* Al5N3P2 in R3m: rev-vdW-DF2 density of states within about 0.2 eV of the Fermi level 0.080 states/eV per atom
* HfMgPtZn in F-43m, at 15 GPa: r²SCAN density of states within about 0.2 eV of the Fermi level 0.380 states/eV per atom, mean Fermi velocity 4.326 10⁵ m/s
* Ag3Ni2Zr in P6/mmm, at the lattice parameters of ZrNi2Zn3: r2SCAN+rVV10 density of states within about 0.2 eV of the Fermi level 0.519 states/eV per atom, largest spin moment on one atom 0.000 μB
* AuMg3Pt2 in P4/mmm, at 3 GPa: r2SCAN+SOC density of states within about 0.2 eV of the Fermi level 0.229 states/eV per atom
* ScPt2Ag in I4/mmm, on the lattice of ScPt2Zn: vdW-DF-cx density of states within about 0.2 eV of the Fermi level 0.310 states/eV per atom, mean Fermi velocity 6.432 10⁵ m/s
* Cd4SSe2Te in P4mm: r²SCAN density of states within about 0.2 eV of the Fermi level 0.093 states/eV per atom, shear modulus (Hill average) 22.94 GPa, Young's modulus (Hill average) 60.30 GPa, elastic constant C11 106.2 GPa, elastic constant C12 46.22 GPa, elastic constant C13 44.41 GPa
* Au3Cd2Si in R-3m: r²SCAN density of states within about 0.2 eV of the Fermi level 0.347 states/eV per atom
* CoLaY in Immm, at 8 GPa: DFT-LDA (remark: doubtful: the average over energy may be far from the value at the Fermi level itself, and can even change the other way) density of states within about 0.2 eV of the Fermi level 0.922 states/eV per atom
* B8 aluminum arsenide: HSE density of states within about 0.2 eV of the Fermi level 0.136 states/eV per atom
* Cr3Si-type Nb3Sb, at 2 GPa: OFR2 density of states within about 0.2 eV of the Fermi level 0.554 states/eV per atom
* Cu2Hf in P6/mmm, (0001) plane strained biaxially by +2.25%: DFT-LDA density of states within about 0.2 eV of the Fermi level 0.546 states/eV per atom, mean Fermi velocity 4.740 10⁵ m/s, mean in-plane stress, positive in tension 5.907 GPa
* TiPd5P in P4/mmm: DFT-LDA density of states within about 0.2 eV of the Fermi level 0.580 states/eV per atom
* IrNb2Zn in P4/mmm: r²SCAN density of states within about 0.2 eV of the Fermi level 0.742 states/eV per atom, mean Fermi velocity 4.660 10⁵ m/s, Drude plasma energy (mean over directions) 5.915 eV, Drude plasma energy (in the basal plane) 6.502 eV, Drude plasma energy (along c) 4.517 eV, resistivity times mean free path, ρλ (mean over directions) 7.848 10⁻¹⁶ Ω m²
* Ca3Pd2 in Immm, at the lattice parameters of Ca3Ag2: HSE density of states within about 0.2 eV of the Fermi level 0.492 states/eV per atom
* CuRuScZr in F-43m: sX-LDA density of states within about 0.2 eV of the Fermi level 0.514 states/eV per atom
* NbS3Te3Zr2 in Cm: HSE06+D3(BJ) density of states within about 0.2 eV of the Fermi level 0.347 states/eV per atom
* Ni2PtZn in I-4m2: r²SCAN density of states within about 0.2 eV of the Fermi level 0.728 states/eV per atom, mean Fermi velocity 3.150 10⁵ m/s, spin polarisation near the Fermi level -64.69 %, largest spin moment on one atom 0.866 μB
* Ba2ClN2 in C2/c: BEEF-vdW density of states within about 0.2 eV of the Fermi level 0.502 states/eV per atom
* TaIr2B4 in Immm: HSE density of states within about 0.2 eV of the Fermi level 0.145 states/eV per atom
* AlAsTe2 in R3m: GGA-PBEsol density of states within about 0.2 eV of the Fermi level 0.343 states/eV per atom, mean Fermi velocity 6.909 10⁵ m/s, shear modulus (Hill average) 21.27 GPa, Young's modulus (Hill average) 54.38 GPa, elastic constant C11 68.32 GPa, elastic constant C12 23.13 GPa
* AgMoZr2 in P4/mmm: HISS density of states within about 0.2 eV of the Fermi level 0.645 states/eV per atom, mean Fermi velocity 4.661 10⁵ m/s
* Co2RuSn in Fm-3m: rMS-RPBEl density of states within about 0.2 eV of the Fermi level 0.692 states/eV per atom, mean Fermi velocity 4.283 10⁵ m/s, spin polarisation near the Fermi level -36.26 %, largest spin moment on one atom 1.635 μB
* Mo2RhPt in P4/mmm: SCAN density of states within about 0.2 eV of the Fermi level 0.614 states/eV per atom, mean Fermi velocity 5.057 10⁵ m/s
* IrCuAl2 in Fm-3m: optB88-vdW density of states within about 0.2 eV of the Fermi level 0.361 states/eV per atom, mean Fermi velocity 8.281 10⁵ m/s